Computed values

* hydroxylated monoclinic HfO2(-111), with 2.3 terminal OH and 2.3 bridging OH per nm², adsorbed product of the step O-H* + Ga(NMe2)3 → O-Ga(NMe2)2* + HNMe2, coverage 0.76 per nm²: r²SCAN on r²SCAN+rVV10 geometries (remark: the product may have lower forms) adsorbate-induced vacuum level shift relative to the adsorbate-free surface -0.61 eV
* Ge(110), with one H on each top Ge atom, etch step (*Ge)(*GeH)2GeF + F2(g) → (*GeH)2GeF2 + *GeF (F2 breaking the Ge-Ge back bond), 1.36 nm² cell: r²SCAN+rVV10 outward surface dipole change per cell from before to after the step, with any gas-phase product removed -0.38 e Å
* α-Ga2O3 in R-3c, phosphorus-on-oxygen substitution (P_{O}), defect charge +5, off-center P resembling an interstitial next to a vacancy, scattering by free carriers excluded, 1e20 defects per cm³, mean over crystal directions: PBEsol (partly with r²SCAN force constants) + T-matrix and Boltzmann transport (remark: the same calculation in r2SCAN missed its lab check on dopants that give free carriers) lattice thermal conductivity at 300 K with defect scattering from the mass difference only 15.2 W m⁻¹ K⁻¹
* CH3O adsorbed on Mo(110) already carrying 6.2 O adatoms per square nanometre, periodic surface cell of 1.12 square nanometres: rev-vdW-DF2 shortest O–Mo bond length between adsorbate and surface 2.10 Å, C–H bond length in the adsorbate 1.10 Å, C–O bond length in the adsorbate 1.45 Å
* dangling bond of Si3≡Si• type near the Si(001)/HfO2 interface, 0.6 Å into the Si from interface 1, the upper (001) face of Si against HfO2, total charge 0, reaction: Si• + HCl → Si-Cl + H: r²SCAN+rVV10 (remark: one path at one site in one model; the bonds that change differ from those named; the released atom ends up bonded, not free; not checked against measurements) ΔE_rxn -1.40 eV
* amorphous In-Ga oxide (In:Ga = 1:5), Ga atom (bonded to 4 O at 1.83 to 1.86 Å) (the highest in coupling of 3 such), defect-free, quenched sample 3: r²SCAN with semicore states (remark: such values missed their lab check; a learned potential made the glass) gallium-71 quadrupolar coupling C_Q 15.1 MHz
* hydroxylated α-cristobalite SiO2(101) (single silanols, 4.9 OH/nm²), band of the Si-O stretch of OH bonded to Si (mixed with the bend of OH bonded to Si; motion of the slab's own bonds; the lower in wavenumber of 2 such; 2 modes per cell) at the reacting site before the step O-MoOCl3* + H2O → O-MoOCl2(OH)* + HCl (earlier: MoOCl4 binds at O-H and loses Cl as HCl), slab model with a cell area of 1.6 nm²: PBEsol (remark: not checked against measurements; less sure, as it couples to atoms that were held) infrared intensity per cell for polarization perpendicular to the surface 58 km/mol
* polar Pca2₁ phase of ZrO2 with 6.25 cat.% Zn and 6.25 cat.% Mo, stress-free, one SQS (Zr28Zn2Mo2O64), homogeneous switching, polar layers become spacers and spacers become polar: LDA (remark: not checked against measurements) ferroelectric switching barrier 41.0 meV per formula unit, energy difference between the reversed and initial states at fixed dopant positions 8.1 meV per formula unit, half the switched polarization along c 55.9 μC/cm2